First-principles data

Crystal; Symmetry; Theory; Volume [Å³ per atom]
TiMoRuCo3; R3m; PET-OMat-S (machine-learned potential); 12.9
K2TaBr6; Fm-3m; r2SCAN; 31.9